We ran hybrid DFT (HSE06) on a perovskite ScVO3(001) slab (7.5 Å thick) and found that its highest spin magnetic moment among all atomic sites is 1.624 μB.